First-principles data

Crystal & Space group & System & Method & Remark & Result & lab value \\
\hline
Ni4In7Sn & P-43m, cubic & - & HSE06 hybrid DFT & - & Debye temperature ΘD from the average sound velocity 262.4 K & - \\
RbNaTeI6 & P312, trigonal & - & DFT (PBEsol) & doubtful: two programs disagree under PBEsol & directionally averaged hole effective mass (harmonic mean) 4.374 mₑ; ν_VRH 0.368; longitudinal wave velocity of the polycrystalline aggregate 1.565 km s⁻¹; speed of sound (shear waves, polycrystal) 0.716 km s⁻¹; Debye temperature ΘD from the average sound velocity 66.65 K & - \\
LiFeF4 & Cmmm, orthorhombic & under uniaxial strain of +1.6% in the [100] direction, other dimensions fixed & MACE-MPA-0 (machine-learned potential) & - & highest Γ-point phonon frequency of the simulation cell 479.3 cm⁻¹; energy difference ΔE with respect to the unstrained lattice 1.535 meV/atom; uniaxial stress (tension positive) 2.478 GPa & - \\
B1 AgBr & - & - & DFT (PBEsol) & - & G_VRH 10.62 GPa; E_Hill 29.84 GPa; C11 78.56 GPa; C12 39.14 GPa; C44 6.83 GPa; ν_VRH 0.405 & shear modulus = 8.8 GPa, Young's modulus = 24.7 GPa, C11 = 56.3 GPa (rock-salt, single crystal, 300 K), C12 = 33 GPa (single crystal, 293 K, ultrasonic), C44 = 7.2 GPa (rock-salt, single crystal, 300 K), Poisson's ratio = 0.401 (treated as isotropic solid) \\
PbSi3Ge4 & R3m, rhombohedral & - & HSE06 hybrid DFT & doubtful: it includes the strain energy of another functional's geometry & E_form 0.2 eV per atom & - \\
NaGeCl3 & R3c, rhombohedral & - & r2SCAN+D3(BJ)-ATM & - & effective mass of electrons 0.99 mₑ & - \\
MgRh6Si4 & P-6m2, hexagonal & - & HSE06 hybrid DFT & - & E_form -1.0 eV per atom & - \\
WRu3Al2 & P4/mmm, tetragonal & (100) in-plane biaxial strain of +1% & r2SCAN+SOC & - & atomic volume 14 Å³/atom & - \\
IrSbTe & P213, cubic & - & HSE06 hybrid DFT & - & atomic volume 22 Å³/atom & - \\
CdZnSi2As4 & I-4 & +1% biaxial strain in the (100) plane & HSE06 hybrid DFT & - & calculated minimum vertical band gap 1.602 eV; energy difference ΔE with respect to the unstrained lattice 1.587 meV/atom; mean in-plane normal stress in the tension-positive convention 1.101 GPa & - \\
Cs2MoOF5 & I4mm & -2.4% biaxial strain in the (001) plane & PET-OMat-S+D3(BJ) (machine-learned potential) & without LO-TO splitting & highest phonon wavenumber at q = 0 (without LO–TO splitting) 845 cm⁻¹ & - \\
In2HfCl2Br4 & C2/m, monoclinic & - & DFT (PBEsol) & - & atomic volume 30 Å³/atom & - \\